According to DFT (PBEsol), a zinc substitutional on gallium (Zn_Ga) (site 2 of 3) in Pt₄AlGa₇ [P4̄3m] (1 in every 28 substituted) (remark: doubtful) has a DOS within ~0.4 eV of EF of 0.346 states/eV per atom.

At the r2SCAN meta-GGA level, a neutral nitrogen vacancy defect (Vac_N) (next to 3 Ti and 3 W) in TiTaWN₃ [P3m1] (supercell of 24 atoms) shows a DOS within ~0.4 eV of EF of 0.392 states/eV per atom.

According to r2SCAN+D3(BJ), neutral oxygen at an interstitial site (Oᵢ) in Hf₃CN₂ [I4/mmm] (supercell of 30 atoms) has a DOS within ~0.4 eV of EF of 0.195 states/eV per atom.

According to r2SCAN meta-GGA, a neutral Si vacancy (site 7 of 8) in HfTi7Si8 [Pm] (32-atom cell) has a DOS within ~0.4 eV of EF of 0.494 states/eV per atom.

According to DFT-LDA, a neutral hafnium vacancy defect (Vac_Hf) in HfNbC₂ [Pmmn] (supercell of 32 atoms) has a DOS within ~0.4 eV of EF of 0.276 states/eV per atom.

According to DFT-LDA, LiBeIrCu [F4̄3m] has a DOS within ~0.4 eV of EF of 0.251 states/eV per atom.

At the DFT (PBE) level, a neutral carbon vacancy defect (Vac_C) in Zr₃CN₂ [P3̄m1] (supercell of 24 atoms) shows a DOS within ~0.4 eV of EF of 0.297 states/eV per atom.

According to revTPSS, a tungsten substitutional on tantalum (W_Ta) in HfTa₂C₃ [P3̄m1] (1 in every 8 substituted) has a DOS within ~0.4 eV of EF of 0.294 states/eV per atom.

At the r2SCAN+D3(BJ) level, Sn substituting for As (8-fold site) in CsCu4As3 [P4/mmm] (1 in 12) shows a DOS within ~0.4 eV of EF of 0.443 states/eV per atom.

At the r2SCAN meta-GGA level, Sn substituting for Cd in Na2CdPb [F-43m] (1 in 8) shows a DOS within ~0.4 eV of EF of 0.216 states/eV per atom.

According to DFT (PBEsol), As substituting for Sn in Si4Ge3Sn [P3m1] (1 in 4) has a DOS within ~0.4 eV of EF of 0.154 states/eV per atom.

According to DFT-LDA, an iodine substitutional on sulfur (I_S) (next to 3 Cu and 1 Ga) in copper gallium disulfide (CuGaS₂) [Cm] (biaxial ε∥ = -1% on (101̄0), doping level 1/16) has a DOS within ~0.4 eV of EF of 0.165 states/eV per atom.